According to G₀W₀@r²SCAN (with r²SCAN's spin-orbit coupling added), KBr3 [Pnnm] has a computed direct QP gap (G₀W₀+SOC) of 4.59 eV and a computed energy difference between the lowest direct and fundamental quasiparticle gaps (G₀W₀ including spin–orbit coupling) of 0.10 eV.
According to GGA-PBEsol, TiTaRu2 [Fm-3m] has a phonon-limited resistivity along the most conductive direction at 300 K of 38.02 μΩ-cm, a maximum-to-minimum directional resistivity ratio of 1.00, a phonon-limited electrical resistivity at 77 K from the Ziman formula of 5.92 μΩ-cm, a phonon-limited TCR at 300 K of 0.36 % per K, an electron momentum relaxation time at 300 K (Drude model) of 5.0 fs and a DFT-PBEsol intraband plasma frequency of 5.05 eV.
At the PBEsol with the coupling to phonons level, KHg2In2 [I4/mmm] shows an electronic specific heat coefficient γ of 9.40 mJ/(mol K²).
At the r²SCAN level, RbKTeSe2 [Cm] shows a computed min. direct gap of 1.00 eV.
According to HSE, GaTeCl [P63mc] has a computed min. direct gap of 2.79 eV.
According to r²SCAN, Zr2SnC MAX phase has a hyperbolic bandwidth of 0.00 eV, a C* (CIE L*C*h) of 2, a CIELAB lightness of 75, an a* value of -1, a b* of -2 and a minimum principal-axis plasma energy ħω_p,min of 3.64 eV.
According to r²SCAN, HgGaF4 [P-1] has a theoretical density of 6.36 g cm⁻³, an energy above the convex hull of competing phases of 36 meV per atom and an energy of cohesion of 3.49 eV/atom.
At the r²SCAN+rVV10 level, RaPb2Cl6 [Immm] shows a formation energy per atom of -1.93 eV/atom.
According to the Bethe-Salpeter equation (on r²SCAN's bands), CsS2O3 [C2] (gap: G0W0) has a BSE binding energy of the lowest singlet exciton of 2.681 eV, an energy of the first bright exciton relative to the lowest singlet exciton of 1190 meV, an energy difference ΔE between the first non-dark singlet state and the lowest singlet state of 306 meV, a total oscillator strength per unit volume of the lowest-energy bright exciton of 0.88 per nm³, an oscillator strength f of the lowest-energy bright exciton, maximized over light polarization of 2.6 per nm³ and an E(S1) − E(T1) of 606.3 meV.
At the r²SCAN level, DyCrB4 [Pbam] shows a theoretical density of 7.28 g cm⁻³, an energy above the convex hull of competing phases of -119 meV per atom and a density of states at the Fermi level of 0.04 per eV per atom.
At the r²SCAN+rVV10 level, CsPbClF2 [P4mm] shows a theoretical density of 5.06 g cm⁻³, an energy above the convex hull of competing phases of 77 meV per atom and an energy of cohesion of 3.81 eV/atom.
As measured, CsNO3 (P31) has a density of 3.66 g/cm³ (298 K). According to r²SCAN+rVV10, CsNO3 [Pmmn] has a theoretical density of 3.87 g cm⁻³ and an energy of cohesion of 3.96 eV/atom.
At the r²SCAN level, Li2CuSb [F-43m] shows an atomic volume of 15.6 A^3/atom.
At the GGA-PBE level, CeRuGa2 [Cmcm] shows a formation energy per atom of -0.60 eV/atom.
According to GGA-PBEsol, Heusler ScAu2In has an ω_log of 5.8 meV, a clean-limit London penetration depth of 42 nm, a clean-limit coherence length of 532 nm, a relative width of the superconducting gap distribution on the Fermi surface of 60 % and a λep⟨(ħω)²⟩ of 68 meV².
At the r²SCAN, from the Fermi surface level, RhSn [P21/c] shows a mean free-carrier plasma frequency ωpl of 2.22 eV.